Task: estimate the r²SCAN ΔSCF on r²SCAN+rVV10 geometries result for a surface Zr atom (bonded to 6 O, and to N of the adsorbate; 1.9 Å below the adsorbate-free surface's top heavy atom) beside the adsorbed product of the step O-H* + Hf(NEtMe)4 → O-Hf(NEtMe)3* + HNEtMe on hydroxylated m-ZrO2(-111) termination (per nm²: 2.3 terminal OH, 2.3 μ-OH, 2.3 H2O) (surface concentration Γ = 0.75 nm⁻²) (remark: its lab check passed, but had no case like this; the product may have lower forms; less sure for a transition metal in a compound).
Answer: Zr 3d5/2 binding energy shift relative to the substrate peak 0.00 eV, ΔBE_initial(Zr 3d5/2) vs. substrate peak 0.08 eV and final-state relaxation term in BE(Zr 3d5/2) − BE(substrate Zr 3d5/2) -0.08 eV